Formula; Symmetry; System; Method; Result
As₅Bi₃Te₆; Pm; -; PBEsol; formation energy from the elements -0.03 eV per atom
Au₇CuIn₂Sb₂; Fmmm; Ag_{Au} (6-fold site), 1 in 14; HSE06; substitution energy 0.57 eV
FGaS; Pnnm; 2D slab, 4 layers; LDA; calculated band gap 3.12 eV
SnSiO4; Cmmm; (010) surface, 6.4 Å film; r2SCAN; IP 7.84 eV
Co₂Fe₃Pd; P4/mmm; Pt_{Fe} (site 3 of 3), 16.7% Pt; PBEsol; "unit-cell parameter a 2.715 angstrom; lattice constant c 19.60 angstrom; average distance from the dopant site to its 14 nearest neighbors 2.735 angstrom; atomic volume change ΔΩ/Ω_0 2.701 %"
(001)-oriented MoN₃Y surface; C2/c; 5.8 Å film; r2SCAN; "average nearest-neighbor distance 1.924 angstrom; z_max − z_min of the slab's atomic positions 4.633 angstrom; minimum atomic pair distance r_min 1.733 angstrom"
(101̄0)-oriented Rh₃Zn₂Zr surface; P3̄m1; 7.5 Å film; PBEsol; surface energy σ 2.21 J/m²
Ni₂SnY₂; -; (100)-cut slab, about 7 Å thick (on the ordered crystal's own axes), with Pt for the outermost Ni; PBEsol; average DOS within approximately ±0.2 eV of the Fermi level 0.645 states/eV per atom